First-principles data

Q: What does HSE06 give for a germanium vacancy (V_Ge) near the interface of SiO2 with (001)-oriented Si0.75Ge0.25 biaxially strained to match silicon (4.7 Å into the Si0.75Ge0.25 from interface 2, at a site bonded to 1 Ge + 3 Si) (remark: one site in one model; the defect moves or rebonds away from this site; not converged with the cell's size; this method missed its lab check; includes rebonding)?
A: The vertical transition level relative to the valence band maximum of Si0.75Ge0.25, q = -1 → -2 is 1.10 eV, the reorganization energy in the final charge state, q = -1 → -2 is 0.29 eV, the vertical transition level relative to the valence band maximum of Si0.75Ge0.25, q = -2 → -1 is 0.55 eV, the reorganization energy in the final charge state, q = -2 → -1 is 0.26 eV and the mass-weighted displacement ΔQ between charge states -1 and -2 is 3.9 amu^½ Å.